O dangling bond (backed by three Hf) with Cl in place of the O near the interface of amorphous HfO2 on monolayer WS2, 1.5 Å into the amorphous HfO2 from interface 2
functional: HISS
remark: one site in one model; not checked against measurements
passivation reaction energy (negative if exothermic) exchanging atoms with Cl2 molecules and O2 molecules (Fermi level at mid-gap of monolayer WS2): 0.20 eV